First-principles data

ZnB2O4 [C2/c], at 600 K | r2SCAN | a-axis lattice thermal conductivity: 3.5 W/mK | phonon thermal conductivity along b: 4.9 W/mK | lattice thermal conductivity along the c axis: 8.3 W/mK